Calculated properties

When bismuth nickelate (BiNiO3) [R3c, No. 161] (+4.5% (11-20) biaxial strain) is calculated with PBE, the magnetic moment is 0.2 Bohr magnetons per atom.
When Ge3Si3N8 [P-6] (+3% uniaxial strain along [1-100], other dimensions held) is calculated with HSE06, the calculated direct band gap is 4.263 eV.
We ran PW91 on TiFe2PbO6 [R3, No. 146] (keeping the PbFe2SnO6 lattice) and found that its calculated VBM–CBM gap is 0.9 eV.
When Bi5SbTe6 [P3m1] (+0.75% biaxial strain in the (0001) plane) is calculated with GFN1-xTB (tight binding), the elastic strain energy is 0.629 meV atom⁻¹ and the mean in-plane stress σ_∥ (positive = tensile) is 0.438 GPa.
When W4MoC5 [Cm] (-2% uniaxial strain along [010]) is calculated with MACE-MPA-0 (machine-learned potential), the elastic strain energy is 8.376 meV atom⁻¹ and the σ (uniaxial, tension positive) is -13.24 GPa.
When W4S3Se5 [P3m1, No. 156] (-2% (0001) biaxial strain) is calculated with PBE+D3(BJ), the lattice parameter along the a axis is 3.167 Å, the c is 25.25 Å, the density is 9.288 g/cc, the mean nearest-neighbor separation is 2.462 Å, the shortest Se–X distance (X in the first shell) is 2.517 Å and the maximum distance from Se to its first-shell neighbors is 2.525 Å.
When PbSnBr4 [P2/m, No. 10] (sheared by +3.6% between the [010] and [001] axes) is calculated with LDA, the electron band mass is 0.37 m_0.
We ran PBE on Ni2Cs2Cl3I3 [Cm, No. 8] (FM spin arrangement) and found that its magnetic moment is 0.4 Bohr magnetons per atom.